Computed values

bare Ru(0001) versus β-Si3N4(0001) with 6.0 OH and 6.0 NH per nm², initial uptake of tricarbonyl(trimethylenemethane)ruthenium after the inhibitor 3-hexyne (100 Pa; a layer with a one-molecule gap in each cell wherever it stays), precursor at 10 Pa
functional: transition-state theory on r²SCAN+rVV10 (no better than guessing on published processes)
remark: this method missed its lab check on sticking probabilities; first steps on ideal surfaces, not a film's selectivity; the limits are for a further step that takes 1 s or no time; the slab has a lower form; this approach missed its lab check on selectivity; uptake on Ru(0001) is rough; uptake on hydroxylated Si3N4 may be too low
lower limit of log10 of the uptake rate on Ru(0001) over that on hydroxylated Si3N4 (350 °C): 1.5
upper limit of log10 of the uptake rate on Ru(0001) over that on hydroxylated Si3N4 (350 °C): 4.0